Computed values

C16H12Cl2O2 [P-1] by r²SCAN + spin-orbit coupling => r2SCAN gap with the coupling 2.75 eV
As₂Ba₆NP [P2₁/c, #14] by r²SCAN + spin-orbit coupling => r2SCAN gap with the coupling 0.87 eV